{"formula": "HNMe2 adsorbed on hydroxylated α-Al2O3(0001), with 15.3 bridging OH per nm²", "case": "coverage 0.73 per nm², intact", "xc": "ωB97M-V//r²SCAN+rVV10", "remark": "not checked against measurements", "E_ad (negative values indicate attraction to the surface) [eV]": -0.62}
{"formula": "Al(NMe2)3 adsorbed on α-cristobalite SiO2(101) with 2.4 OSiMe3 and 2.4 OH per nm²", "case": "coverage 0.61 per nm², intact", "xc": "RPBE-D3//r²SCAN+rVV10", "remark": "not checked against measurements; distant slab atoms move, so it may depend on the cell's size; one of several forms of this termination; counts from the monomer, though the vapour can be largely dimers", "E_ad (negative values indicate attraction to the surface) [eV]": -0.80}
{"formula": "PhSH adsorbed on β-Si3N4(0001) with 6.0 F and 6.0 NH per nm²", "case": "coverage 0.67 per nm², intact", "xc": "HSE06-D3//r²SCAN+rVV10", "remark": "not checked against measurements", "E_ad (negative values indicate attraction to the surface) [eV]": -0.63}
{"formula": "Mo((CH3)3CN)2(N(CH3)2)2 adsorbed on Mo(110) precovered with 14.3 Si per nm²", "case": "1.75 nm² cell", "xc": "optB88-vdW//rev-vdW-DF2", "remark": "the same calculation in rev-vdW-DF2 missed its lab check on clean surfaces; an adsorbed state may be short-lived", "adsorption energy, with more negative values meaning stronger binding [eV]": -2.19, "weakening of adsorption relative to the clean surface (positive if weaker) [eV]": 2.49}
{"formula": "HCHO adsorbed on bare Si(100), with buckled dimers (p(2×2))", "case": "coverage 0.85 per nm², intact", "xc": "r²SCAN+rVV10", "remark": "this method missed its lab check", "E_ad (negative values indicate attraction to the surface) [eV]": -2.68}
{"formula": "tBuNH2 adsorbed on bare anatase TiO2(101)", "case": "coverage 0.86 per nm², intact", "xc": "rev-vdW-DF2//r²SCAN+rVV10", "E_ad (negative values indicate attraction to the surface) [eV]": -1.40}
{"formula": "clean c-TaN(100) substrate, distorted, after CHF3 adsorption", "case": "coverage 0.65 per nm², intact", "xc": "r²SCAN+rVV10", "remark": "this method missed its lab check; the thin slab distorts; the surface is metastable, as it has a lower form", "E_ad (negative values indicate attraction to the surface) [eV]": -0.45}
{"formula": "cyclic CH(SiH3)CHCHCHCH adsorbed on the Si-terminated (10-11) surface of hexagonal MoSi2", "xc": "rev-vdW-DF2", "remark": "this method missed its lab check", "adsorption energy, with more negative values meaning stronger binding [eV]": -1.19, "formation energy E_f with respect to gaseous SiH4, CH4 and H2 [eV]": 4.80}
{"formula": "H2 adsorbed on Ru(0001) already carrying 2.0 CH2CHCHCH2 adsorbates per square nanometre", "case": "1.02 nm² cell", "xc": "optB88-vdW//rev-vdW-DF2", "remark": "the same calculation in rev-vdW-DF2 missed its lab check on clean surfaces; an adsorbed state may be short-lived", "adsorption energy, with more negative values meaning stronger binding [eV]": -0.37}
{"formula": "Ir(211) with adsorbed BH2F", "xc": "r²SCAN+rVV10//rev-vdW-DF2", "remark": "the same calculation in rev-vdW-DF2 missed its lab check; a bond is so stretched that an adsorbate may be little more than its pieces; some starts fell apart, so it may be short-lived", "adsorption energy, with more negative values meaning stronger binding [eV]": -1.66, "formation energy E_f with respect to gaseous BH3, HF and H2 [eV]": -3.09}
{"formula": "HCl on the clean SrO-terminated tetragonal SrTiO3(001) surface", "case": "coverage 0.83 per nm², intact", "xc": "r²SCAN+rVV10", "remark": "not checked against measurements; the real surface's reconstruction is left out; at best metastable, as a reacted form is lower in r2SCAN+rVV10", "E_ad (negative values indicate attraction to the surface) [eV]": -0.31}
{"formula": "SiMe3Cl adsorbed on fluorinated monoclinic ZrO2(-111), with 18.0 F per nm²", "case": "coverage 0.75 per nm², intact", "xc": "RPBE-D3//r²SCAN+rVV10", "remark": "not checked against measurements; the surface is metastable, as it has a lower form; a bond of the surface opens", "E_ad (negative values indicate attraction to the surface) [eV]": -0.44}
{"formula": "AsH3 on AlN(0001) with 75% of top Al sites capped by NH2 and 25% by NH3", "case": "coverage 1.00 per nm², intact", "xc": "RPBE-D3//r²SCAN+rVV10", "remark": "not checked against measurements; the slab has an unscreened polarization field", "E_ad (negative values indicate attraction to the surface) [eV]": -0.24}
{"formula": "N2/monoclinic HfO2(-111) adsorption system, bare surface", "case": "coverage 0.76 per nm², intact", "xc": "r²SCAN+rVV10", "E_ad (negative values indicate attraction to the surface) [eV]": -0.40}
{"formula": "C2H4 adsorbed on TiN(111), with a full layer of O in the places of the next N", "case": "coverage 1.08 per nm², intact", "xc": "rev-vdW-DF2", "remark": "not checked against measurements; an idealized termination", "E_ad (negative values indicate attraction to the surface) [eV]": -0.18}
{"formula": "CoCp(CO)2 adsorbed on fluorinated wurtzite ZnO(10-10), with 11.9 F per nm²", "case": "coverage 0.75 per nm², intact", "xc": "RPBE-D3//r²SCAN+rVV10", "remark": "not checked against measurements; the surface is metastable, as it has a lower form; a bond of the surface opens", "E_ad (negative values indicate attraction to the surface) [eV]": -1.09}
{"formula": "Cu(dmap)2 adsorbed on Cu(111)", "case": "dmap: 1-dimethylamino-2-propoxide", "xc": "optB88-vdW//rev-vdW-DF2", "remark": "the same calculation in rev-vdW-DF2 missed its lab check", "adsorption energy, with more negative values meaning stronger binding [eV]": -2.51, "E_form (ref. Cu(s), CH4(g), H2O(g), NH3(g), H2(g)) [eV]": 7.78}
{"formula": "Al(dmap)(CH3)2 adsorbed on Al-terminated θ-CuAl2(001) precovered with 10.9 O per nm²", "case": "1.83 nm² cell, dmap: 1-dimethylamino-2-propoxide", "xc": "RPBE//rev-vdW-DF2", "remark": "the same calculation in rev-vdW-DF2 missed its lab check on clean surfaces; the surface itself rearranges; the layer rearranges into a lower form than its reference", "adsorption energy, with more negative values meaning stronger binding [eV]": -1.53, "weakening of adsorption relative to the clean surface (positive if weaker) [eV]": -1.34}
{"formula": "SiCl2I2 adspecies on the Si termination of C54 TiSi2(111)", "xc": "RPBE//rev-vdW-DF2", "remark": "the same calculation in rev-vdW-DF2 missed its lab check", "adsorption energy, with more negative values meaning stronger binding [eV]": 0.40, "formation energy referenced to gas-phase HCl, SiH4, HI and H2 [eV]": -2.10}
{"formula": "TiF4 on unpassivated, bare Rh(111)", "case": "coverage 1.01 per nm², intact", "xc": "rev-vdW-DF2", "remark": "the same calculation in r2SCAN+rVV10 missed its lab check", "E_ad (negative values indicate attraction to the surface) [eV]": -0.36}
{"formula": "HCl adsorbed on fluorinated MgO(111), with 13.1 bridging F per nm²", "case": "coverage 1.09 per nm², intact", "xc": "r²SCAN+rVV10", "remark": "not checked against measurements", "E_ad (negative values indicate attraction to the surface) [eV]": -0.14}
{"formula": "MgCp2 adsorbed on a free monolayer of MoS2", "case": "coverage 0.72 per nm², intact", "xc": "r²SCAN+rVV10", "remark": "not checked against measurements", "E_ad (negative values indicate attraction to the surface) [eV]": -0.52}
{"formula": "adsorbed CH3CN on Si-terminated CoSi2(111)", "xc": "rev-vdW-DF2", "remark": "this method missed its lab check", "adsorption energy, with more negative values meaning stronger binding [eV]": -1.25, "formation energy E_f with respect to gaseous CH4, NH3 and H2 [eV]": 2.16}
{"formula": "SiH(NMe2)3 adsorbed on a free sheet of graphene", "case": "coverage 0.77 per nm², intact", "xc": "rev-vdW-DF2//r²SCAN+rVV10", "remark": "not checked against measurements", "E_ad (negative values indicate attraction to the surface) [eV]": -0.54}
{"formula": "atomic F adsorbed on Si0.5Ge0.5(100), with OH on each dimer's Si and H on its Ge, on alternate sides of the row", "case": "coverage 0.82 per nm²", "xc": "r²SCAN+rVV10", "remark": "not checked against measurements; one random arrangement of the alloy; a bond of the surface opens", "E_ad (negative values indicate attraction to the surface) [eV]": -4.28, "adsorption energy referenced to half a gas-phase F2 molecule [eV]": -3.42}
{"formula": "HCl on GaN(0001) with 75% of top Ga sites capped by NH2 and 25% by NH3", "case": "coverage 0.95 per nm², intact", "xc": "RPA@PBEsol//r²SCAN+rVV10", "remark": "not checked against measurements; the slab has an unscreened polarization field; at best metastable, as a reacted form is lower in r2SCAN+rVV10", "E_ad (negative values indicate attraction to the surface) [eV]": -0.09}
{"formula": "SiMe2(NMe2)2 adsorbed on bare bixbyite Y2O3(111)", "case": "coverage 0.52 per nm², intact", "xc": "rev-vdW-DF2//r²SCAN+rVV10", "remark": "not checked against measurements", "E_ad (negative values indicate attraction to the surface) [eV]": -1.35}